Compound & Symmetry & System & Functional & Volume [Å³ per atom] \\
\hline
CuBC4N4 & P-43m & -1.2% biaxial strain in the (111) plane & N12 & 15.4 \\
Ti2Al5Ag & Amm2 & - & PET-OMat-S (machine-learned potential) & 16.1 \\
Pd$_{3}$In$_{2}$ & P-3m1 & - & MACE-MPA-0 (machine-learned potential) & 19.7 \\
ordered TiS$_{0.5}$SeTe$_{0.5}$ & P3m1 & - & rVV10 & 23.2 \\